Calculated properties

r2SCAN meta-GGA predicts that the (103) surface of CaY2Cu3 [P4/mmm] (ending in Cu over CaY2Cu) has a half the trace of the surface stress tensor (tensile positive) of 0.8 N/m.